Simulation summary

TiMnFePt in F-43m
functional: optPBE-vdW
remark: doubtful: it includes the strain energy of another functional's geometry
energy of formation: -0.4 eV per atom

TlCuF3 in I4/mcm, neutral Tl monovacancy (VTl), supercell of 30 atoms
functional: r2SCAN+SOC
density of states within about 0.4 eV of the Fermi level: 0.273 states/eV per atom

Nb2O2F3 in C2/c, Cl replacing O (ClO), 1/8 substitution
functional: r2SCAN meta-GGA
substitution energy: 3.7 eV

WPd8 in I4/mmm
functional: r2SCAN meta-GGA
volume: 15 Å³ per atom